## Mg5Zr4 [I4/mmm]
rMS-RPBEl results
remark: doubtful: it includes the strain energy of another functional's geometry
heat of formation: 0.0 eV per atom

## Ag2 Al1 [C2/m], (1 0 0) slab, film 9.9 angstroms in thickness
DFT-r2SCAN results
calculated band gap: 0.0 eV

## Au3 Cs1 K2 Sb2 [R-3m], neutral antisite Cs on the K sublattice, relative to the pure elements, supercell of 32 atoms
DFT-HSE06 results
remark: doubtful: it includes the strain energy of another functional's geometry
formation enthalpy: 0.2 eV

## In4 Rh1 [P4/mmm], (0 0 1) slab, film 6.0 angstroms in thickness
r2SCAN+rVV10 results
remark: doubtful: it includes the strain energy of another functional's geometry
E_surf: 0.8 J/m2